Ni3N in P-6m2, No. 187; PBEsol; crystallographic density Dx 8.397 g/cm³; mean distance to the closest neighbouring atom 2.069 Å; cell parameter a 2.601 Å; c lattice constant 6.416 Å; first-shell ⟨d⟩ at the Ni site 2.343 Å; vs lab value: Ni3N (hexagonal, P6322): density 7.66 g/cm³